| Compound | Case | Functional | Remark | Ground-state Bader charge of Ru [e] | Q_Bader of Ru (final state, incl. core-hole charge) [e] |
|---|---|---|---|---|---|
| O(2×2)/Ru(0001) surface with hcp-site O at 1/4 ML coverage | surface Ru atom (bonded to O and 9 Ru, and to C and S of the adsorbate; 1.1 Å below the adsorbate-free surface's top heavy atom) beside intact adsorbed COS, at a coverage of 0.99/nm² | r2SCAN on r2SCAN+rVV10 geometries | partly dissociated, with a bond stretched by over 18%; at best metastable, as a reacted form is lower | 0.33 | 0.00 |